Calculated properties

Mn2AlInN [P4/mmm]
functional: HSE06
theoretical Eg: 0.0 eV

CaCrO2 [P4/mmm]
functional: LDA
remark: not the ground state; doubtful
V/N: 11 A^3/atom

WVSTe3 [P3m1]
functional: rev-vdW-DF2
density of states within about 0.4 eV of the Fermi energy: 0.445 states/eV per atom
spin polarization near the Fermi level: -11.50 %
largest atomic spin magnetic moment: 0.762 μ_B

Ag2CuPO4 [P1], -0.8% uniaxial strain along [001]
functional: PBEsol
average electron effective mass: 1.07 m₀

PuSi3 [Pm-3m]
functional: HISS
remark: not the ground state; doubtful
frequency of the lowest Γ-point optical mode (negative values denote imaginary frequencies): -60.83 cm-1

C12H8AuN5O3 [C2]
functional: rVV10
remark: without LO-TO splitting
highest-frequency Γ mode without LO–TO splitting: 3143 cm-1

orthorhombic perovskite KNbO3, +3% shear strain between [001] and [100]
functional: PBEsol
remark: doubtful
harmonic mean of the directional hole effective masses: 1.583 m₀

Tl2LiCrH6 [P-3m1]
functional: mTASK
theoretical Eg: 2.7 eV

C10H8As3O6V [C2]
functional: r2SCAN+D3(BJ)
V/N: 13 A^3/atom

CaLaMn4Ge4 [P4/mmm]
functional: PBEsol
remark: without LO-TO splitting
highest-frequency Γ mode without LO–TO splitting: 291 cm-1

Tl2HgSnS4 [C2]
functional: r2SCAN
d_avg (Tl site to first-shell neighbours): 3.355 Å

Mg2CoSn [P6_3/mmc]
functional: r2SCAN
formation energy per atom: -0.1 eV/atom